Crystal; Method; r(Ru···C) of the scissile bond in the transition structure [Å]; TS imaginary mode frequency with a frozen slab (absolute value) [1/cm]; net charge on the adsorbate at the saddle point (Bader partitioning) [e]; Zero-point energy correction to the forward activation energy [eV]
reaction Ru(CH3CH)Cp(CO)2* → RuCp(CO)2* + CH3CH* on Ru(10-15); rev-vdW-DF2; 2.45; 102; -1.22; -0.03